Mg2GaTaO6 (R3) by hybrid DFT (HSE06) -> calculated bandgap energy 5.79 eV
triclinic Bi3O2Cl2F3 (P-1) by hybrid DFT (HSE06) -> calculated bandgap energy 4.37 eV